* amorphous HfO2 with 6.7 F per nm², O atom (bonded to C, and to Hf of the surface) of intact adsorbed acetic acid, coverage 0.84 per nm²: PBEsol ΔSCF on r2SCAN+rVV10 geometries (remark: its lab check passed, but had no case like this; one small patch, and a learned potential made the glass; the surface is metastable, as it has a lower form; at best metastable, as a reacted form is lower; a bond of the surface opens) O 1s BE (vs. E_vac of the adsorbate-free surface, one-point calibration to experiment) 538.77 eV, O 1s chemical shift referenced to the substrate's own O 1s line 3.00 eV
* α-cristobalite SiO2(101) with 2.4 OSiMe3 and 2.4 OH per nm², O atom (in a molecule with no bond to the surface; bonded to C; accepting an H bond from O) of intact adsorbed EtCOOH, coverage 0.61 per nm²: HSE06 ΔSCF on r2SCAN+rVV10 geometries (remark: its lab check passed, but had no case like this; one of several forms of this termination; at best metastable, as a reacted form is lower) O 1s BE (vs. E_vac of the adsorbate-free surface, one-point calibration to experiment) 536.98 eV, O 1s chemical shift referenced to the substrate's own O 1s line -0.24 eV